First-principles data

Cs₂PbPdF₆ in Fm3̄m, cubic by r2SCAN shifted to the HSE06 gap -> onset of direct absorption at 10 per μm 3.45 eV, direct absorption at 589 nm 0.00 per μm, efficiency of an ideal solar cell 0.5 μm thick by direct absorption 2.4 %
KCeCu₂Cl₈ in P1̄, triclinic by r2SCAN+U -> quadrupole coupling size (Cu) 44.6 MHz, highest NQR line (Cu) 22.4 MHz
Ta₆RhPd in Pm3̄, cubic by r2SCAN -> states at the Fermi level per eV per atom of its element (Ta 5d) 0.62, states at the Fermi level per eV per atom of its element (Rh 4d) 0.42, states at the Fermi level per eV per atom of its element (Pd 4d) 0.54
Rb₃GdSi₂O₇ in P6₃/mmc, hexagonal by HSE06 -> calculated least direct gap 5.27 eV
Ni₅Ir in P4/mmm, tetragonal by r2SCAN -> sizes of spin moments (with spin-orbit coupling, Ni) 0.80 μB, sizes of spin moments (with spin-orbit coupling, Ir) 0.59 μB, net spin moment (with spin-orbit coupling) 4.28 μB per formula unit
Li₂AgCrCl₆ in R3, rhombohedral by r2SCAN+U -> other spins edge below the valence band top 0.07 eV, other spins edge above the conduction band bottom 1.18 eV
Ca₂Pd₅Au₅ in Pmmm, orthorhombic by r2SCAN -> states at the Fermi level 0.34 per eV per atom
Am2O2At in C2/m by HSE06 -> calculated least direct gap 0.46 eV